compound & case & theory & remark & reaction energy without zero-point or thermal corrections [eV] & Gibbs free energy change at 200 °C for gaseous reactants and products each at 1 bar [eV] & Gibbs free energy change at 300 °C for gaseous reactants and products each at 1 bar [eV] & Gibbs free energy change at 400 °C for gaseous reactants and products each at 1 bar [eV] \\
\hline
reaction 3 Ir(acac)(CO)2(g) + 5/3 Si3H8(g) → Ir3Si5(s) + 3 CH3C(O)CHCCH2(g) + 3/2 CO2(g) + 9/2 CO(g) + 20/3 H2(g) + 3/2 H2O(g) & acac: acetylacetonate & RPBE//rev-vdW-DF2 & this method missed its lab check, putting depositions too far uphill & 2.25 & -6.40 & -8.01 & -9.62 \\